Calculated properties

formula	theory	remark	d(Cr–S) to the nearest neighbour at q = -1 [Å]	Cr height above the top atomic layer in charge state -1 [Å]	Bader (QTAIM) charge of the Cr atom, q = -1 [e]	d(Cr–S) to the nearest neighbour at q = -2 [Å]	Cr height above the top atomic layer in charge state -2 [Å]	Bader (QTAIM) charge of the Cr atom, q = -2 [e]
chromium adatom on free-standing single-layer 1T-HfS2	HSE06	such sites, shapes and spins missed their lab check	2.34	0.93	0.88	2.33	0.89	0.84